[PET-OMAD-S (machine-learned potential)] Cl3 K1 in R-3m, No. 166: formation energy from the elements = -1.05 eV/atom
[r2SCAN] Cs4 Ge1 S6 Si1 in Cm, No. 8: crystallographic density Dx = 3.331 g/cm^3, average nearest-neighbor distance ⟨dNN⟩ = 2.598 Å, lattice parameter a = 13.87 Å, length of lattice vector b = 7.231 Å, unit-cell edge length c = 10.05 Å, β angle of the conventional unit cell = 125.3 deg
[PBEsol] Cd1 Pb4 Se2 Te3 in R3m, No. 160 (remark: doubtful): lattice thermal conductivity κ⊥ (normal to c) at 300 K = 0.978 W m-1 K-1, lattice thermal conductivity parallel to c (300 K) = 0.988 W m-1 K-1
[HSEsol+SOC] Hf2 Pt1 V3 in R-3m, No. 166: lowest zone-centre optic mode frequency (negative when imaginary) = 115.7 1/cm
[MACE-MPA-0 (machine-learned potential)] Fe1 Pd7 in Fm-3m, No. 225: formation energy from the elements = -0.04 eV/atom
[r2SCAN] Zr2WN in P63/mmc: crystallographic density Dx = 9.876 g/cm^3, average nearest-neighbor distance ⟨dNN⟩ = 2.447 Å, lattice parameter a = 3.136 Å, unit-cell edge length c = 15.02 Å, mean bond length between the W site and its 12 nearest neighbours = 3.071 Å
[PBEsol] Mg2 Te5 Zn3 in I-4m2, No. 119, -0.75% [110] uniaxial strain: V/N = 30.0 Å³/atom
[LDA (VWN)] VPtS3Se in P3m1: total magnetic moment per atom = 0.17 μB per atom
[PBEsol] Ge2 Nb1 Sn1 in Pmc2_1, No. 26: formation energy from the elements = -0.06 eV/atom
[PBEsol] Br4 In1 Rb2 Tl1 in P2/m, No. 10: electron effective mass m* = 0.42 m_0
[r2SCAN+rVV10] Si2 Ti1 Zr1 in P2_1/m, No. 11: average DOS within approximately ±0.2 eV of the Fermi level = 0.277 states/eV per atom, energy relative to the Pmn21 phase = 17.48 meV per atom
[PBEsol] Cu2 Mn1 O1 Se3 Sn1 in Cm, No. 8: formation energy from the elements = -0.39 eV/atom